DFT results

At the r2SCAN meta-GGA level, ZnBeO2 (space group I-42d) shows a cell volume per atom of 9.0 Å^3/atom.

According to r2SCAN+rVV10, tetragonal Al9Ba2Ir9 (space group P4/nmm) has a cell volume per atom of 16.8 Å^3/atom.

According to r2SCAN+rVV10, triclinic Te8V9 (space group P1) has a cell volume per atom of 22.6 Å^3/atom.

At the r2SCAN meta-GGA level, tetragonal RuTa3 (space group P4/mmm) shows a cell volume per atom of 16.8 Å^3/atom.

At the r2SCAN meta-GGA level, triclinic IrO32Sb12Ta3 (space group P1) shows a cell volume per atom of 13.2 Å^3/atom.

According to HSE06 hybrid DFT, triclinic Ge8O47TeTi16 (space group P1) has a cell volume per atom of 19.9 Å^3/atom.

At the r2SCAN+rVV10 level, CsCuTeS7 (space group P21) shows a cell volume per atom of 28.3 Å^3/atom.

At the r2SCAN meta-GGA level, rhombohedral Mg6N16Ti9 (space group R-3m) shows a cell volume per atom of 10.1 Å^3/atom.

According to r2SCAN meta-GGA, orthorhombic LuNi (space group Cmcm) has a cell volume per atom of 18.4 Å^3/atom.

According to r2SCAN meta-GGA, rhombohedral Cu3Ir2 (space group R-3m) has a cell volume per atom of 12.9 Å^3/atom.

According to DFT (PBEsol), orthorhombic Nb7O20V (space group Immm) has a cell volume per atom of 13.8 Å^3/atom.

At the r2SCAN meta-GGA level, La3CuSnS7 (space group P63) shows a cell volume per atom of 23.7 Å^3/atom.